DFT-LDA gives the (11-20) surface of B2AsSb [R3m] (3.5 Å film) an electron affinity of 4.22 eV.
RPBE gives the (11-20) surface of LiGaTe2 [R3m] (6.5 Å film) an electron affinity of 4.08 eV.
DFT (PBE) gives the (001) surface plane of scheelite-type HfSiO4 [#88] (d_slab = 5.3 Å) an electron affinity of 3.05 eV.
DFT (PBE) gives the (11-20) surface plane of ordered ZnSe0.5Te0.5 [#156] (d_slab = 8.4 Å) an electron affinity of 3.70 eV.
optB88-vdW predicts that the (11-20) surface plane of In2GaP3 [#156] (d_slab = 6.1 Å) has an electron affinity of 4.70 eV.
r2SCAN meta-GGA predicts that the (110) surface plane of ZrSSe [#74] (d_slab = 5.3 Å) has an electron affinity of 4.59 eV.
PBE+D3 predicts that the (010) surface of InGa2Al2As5 [Cm] (4.1 Å film) has an electron affinity of 3.67 eV.
vdW-DF-C09 gives an atomically thin sheet of SnGeBi4Te8 [#12] (1-layer) an electron affinity of 4.43 eV.